{"compound": "GaN", "system": "Ga_N, spin-polarized, total moment 1 μB at charge state +3 and 2 μB at charge state +2, not the lowest-energy structure but a metastable one at charge state +2", "method": "DD-r2SCAN", "remark": "one charge is never the lowest (negative U); one vibration describes it poorly; such barriers missed their lab check, and real ones can be far lower", "Marcus capture barrier (electron capture at charge +3) [eV]": 0.39}
{"compound": "monoclinic HfO2", "space_group": "P21/c", "system": "Ir_i, spin-polarized, total moment 1 μB at charge state 0 and 0 μB at charge state -1, not the lowest-energy structure but a metastable one at charge state -1", "method": "HISS", "remark": "one charge is never the lowest (negative U); such barriers missed their lab check, and real ones can be far lower", "Marcus capture barrier (electron capture at charge 0) [eV]": 0.02}
{"compound": "monoclinic Ga2O3", "system": "Va_O–H_i center, 3-fold Ga-coordinated O site, mean distance 1.91 Å, total magnetic moment 0 μB for q = +3 and 1 μB for q = +2, metastable configuration for q = +3", "method": "DD-r2SCAN", "remark": "it has rearranged away from the named sites; one charge is never the lowest (negative U); the pair isn't bound at some charges; one vibration describes it poorly; the host also self-traps holes; from an extrapolated curve; such barriers missed their lab check, and real ones can be far lower", "Marcus capture barrier (hole capture at charge +2) [eV]": 0.13}
{"compound": "beta-Si3N4", "space_group": "P63/m", "system": "C on N's site, on the N site with 3 Si neighbours at a mean 1.74 Å, net spin 1 μB at charge 0 and 0 μB at charge -1, in a metastable form at charge 0", "method": "HSE06", "remark": "such barriers missed their lab check, and real ones can be far lower", "Marcus capture barrier (hole capture at charge -1) [eV]": 0.44}